compound	case	functional	remark	result
surface reaction CHCHCHCHCHCCHCH* → CHCHCHCHCCHCH* + CH* on η2 CuAl(001) (Al/Cu termination, b < c < a setting)	-	rev-vdW-DF2	-	carbon–carbon distance in the transition structure (bond being broken) 2.06 Å; absolute value of the transition-state imaginary frequency, frozen slab 444 cm-1; q$_{ads}$(TS), net Bader charge -3.84 e; E$_{ZPE}$(TS) − E$_{ZPE}$(IS) -0.07 eV
the reaction CHCHCHCC* → CHCHCH* + C2* on Ni-terminated δ-Ni2Si(100) (axes b < a < c) precovered with 19.1 Si per nm²	1.05 nm² cell	rev-vdW-DF2	the surface itself rearranges; the layer rearranges into a lower form than its reference	carbon–carbon distance in the transition structure (bond being broken) 2.19 Å; absolute value of the transition-state imaginary frequency, frozen slab 339 cm-1; q$_{ads}$(TS), net Bader charge -3.88 e; E$_{ZPE}$(TS) − E$_{ZPE}$(IS) -0.07 eV
splitting of an adsorbed C$_{2}$H$_{4}$ molecule into 2 CH$_{2}$ adspecies on Rh(100)	-	rev-vdW-DF2	-	carbon–carbon distance in the transition structure (bond being broken) 2.04 Å; absolute value of the transition-state imaginary frequency, frozen slab 471 cm-1; q$_{ads}$(TS), net Bader charge -0.31 e; E$_{ZPE}$(TS) − E$_{ZPE}$(IS) -0.10 eV
the reaction CCHCHCHC* → CHCHC* + CHC* on Sc/Si-terminated ScSi(010) (axes c < a < b)	-	rev-vdW-DF2	a much lower path may exist	carbon–carbon distance in the transition structure (bond being broken) 1.95 Å; absolute value of the transition-state imaginary frequency, frozen slab 289 cm-1; q$_{ads}$(TS), net Bader charge -3.60 e; E$_{ZPE}$(TS) − E$_{ZPE}$(IS) -0.13 eV
ring-opening step cyclo[CCCHCHCH]* → CHCHCHCC* on Hf/N-terminated HfN(100)	-	rev-vdW-DF2	the saddle has no imaginary mode on a rigid slab; the barrier may be too low, as DFT didn't follow the whole path	carbon–carbon distance in the transition structure (bond being broken) 2.54 Å; q$_{ads}$(TS), net Bader charge -1.81 e; E$_{ZPE}$(TS) − E$_{ZPE}$(IS) -0.12 eV
reaction CCHCHCHCHC* → 2 CHCHC* on Si/Ti-terminated C54-TiSi2(131) (axes a < b < c)	-	rev-vdW-DF2	-	carbon–carbon distance in the transition structure (bond being broken) 2.02 Å; absolute value of the transition-state imaginary frequency, frozen slab 332 cm-1; q$_{ads}$(TS), net Bader charge -4.00 e; E$_{ZPE}$(TS) − E$_{ZPE}$(IS) -0.11 eV
reaction CH$_{3}$C(C)NCCHN* → CH$_{3}$C(C)NC* + HCN* on the Al/Co termination of CoAl(110) precovered by AlCl at 3.3 per nm²	slab cell with a surface area of 0.91 nm²	rev-vdW-DF2	the barrier may be too high, as the path starts above the reactants' lowest state	carbon–carbon distance in the transition structure (bond being broken) 1.92 Å; absolute value of the transition-state imaginary frequency, frozen slab 527 cm-1; q$_{ads}$(TS), net Bader charge -2.47 e; E$_{ZPE}$(TS) − E$_{ZPE}$(IS) -0.13 eV